1. Hf6C5 (#12): PET-OMAD-S (machine-learned potential) shear modulus (Hill average) 142.0 GPa, Young's modulus (Hill average) 343.8 GPa, Poisson's ratio (Hill average) 0.210, longitudinal speed of sound in a polycrystal 5.519 km/s, transverse speed of sound in a polycrystal 3.343 km/s, elastic Debye temperature 462.7 K
2. rock-salt RbF: SevenNet-0 (machine-learned potential) shear modulus (Hill average) 12.60 GPa, Young's modulus (Hill average) 32.42 GPa, elastic constant C11 44.16 GPa, elastic constant C12 15.80 GPa, elastic constant C44 11.65 GPa, Poisson's ratio (Hill average) 0.286 [experiment: shear modulus 12.7 GPa, Young's modulus 33.35 GPa (NaCl structure, polycrystal, 298 K, Voigt-Reuss-Hill average of single-crystal constants, from single-crystal elastic constants), C11 55.3 GPa (295 K), C12 14 GPa (295 K), C44 9.25 GPa (300 K), Poisson's ratio 0.299 (rock salt, 295 K, Hill average of single-crystal constants, ultrasonic pulse)]
3. ScTaO4 (I41md): PET-OMat-S (machine-learned potential) shear modulus (Hill average) 90.67 GPa, Young's modulus (Hill average) 235.1 GPa, elastic constant C11 404.6 GPa, elastic constant C12 19.45 GPa, elastic constant C13 124.9 GPa, elastic constant C33 402.0 GPa
4. ScGaAlN3 (#156): MACE-MPA-0+D3(BJ) (machine-learned potential) shear modulus (Hill average) 123.4 GPa, Young's modulus (Hill average) 315.3 GPa, elastic constant C11 447.3 GPa, elastic constant C12 156.8 GPa, elastic constant C13 111.1 GPa, elastic constant C33 476.8 GPa
5. Nb6InSi (#200): MACE-MPA-0 (machine-learned potential) shear modulus (Hill average) 71.70 GPa, Young's modulus (Hill average) 184.5 GPa, elastic constant C11 269.3 GPa, elastic constant C12 81.38 GPa, elastic constant C44 59.77 GPa
6. GeSi3C3Sn (#8): PET-OMAD-S (machine-learned potential) shear modulus (Hill average) 89.86 GPa, Young's modulus (Hill average) 222.2 GPa, Poisson's ratio (Hill average) 0.236, Vickers hardness (empirical estimate) 13.57 GPa, longitudinal speed of sound in a polycrystal 7.491 km/s, transverse speed of sound in a polycrystal 4.402 km/s
7. CdCuO2 (#160): MACE-MPA-0 (machine-learned potential) shear modulus (Hill average) 17.94 GPa, Young's modulus (Hill average) 50.77 GPa, elastic constant C11 131.0 GPa, elastic constant C12 85.42 GPa, elastic constant C13 73.28 GPa, elastic constant C33 175.9 GPa
8. Ga2Al2GeO8 (#8): SevenNet-l3i5 (machine-learned potential) shear modulus (Hill average) 80.76 GPa, Young's modulus (Hill average) 207.2 GPa, Poisson's ratio (Hill average) 0.283, longitudinal speed of sound in a polycrystal 7.557 km/s, transverse speed of sound in a polycrystal 4.158 km/s, elastic Debye temperature 624.7 K
9. MgCdZn3S5 (#160): MACE-MPA-0+D3(BJ) (machine-learned potential) shear modulus (Hill average) 22.81 GPa, Young's modulus (Hill average) 61.68 GPa, elastic constant C11 107.8 GPa, elastic constant C12 51.62 GPa, elastic constant C13 45.36 GPa, elastic constant C33 125.5 GPa
10. Mg3Co5O8 (#156): rigid-ion Morse (force field) (remark: not the ground state) shear modulus (Hill average) 32.07 GPa, Young's modulus (Hill average) 88.17 GPa, elastic constant C11 170.4 GPa, elastic constant C12 110.2 GPa, elastic constant C13 97.56 GPa, elastic constant C33 127.1 GPa
11. FeAlO3 (#155): PET-OMat-S (machine-learned potential) shear modulus (Hill average) 107.4 GPa, Young's modulus (Hill average) 275.1 GPa, Poisson's ratio (Hill average) 0.281, longitudinal speed of sound in a polycrystal 8.843 km/s, transverse speed of sound in a polycrystal 4.881 km/s, elastic Debye temperature 760.9 K
12. zinc-blende HgO: DFT-PBE shear modulus (Hill average) 5.24 GPa, Young's modulus (Hill average) 15.39 GPa, elastic constant C11 84.66 GPa, elastic constant C12 78.55 GPa, elastic constant C44 7.53 GPa, Poisson's ratio (Hill average) 0.468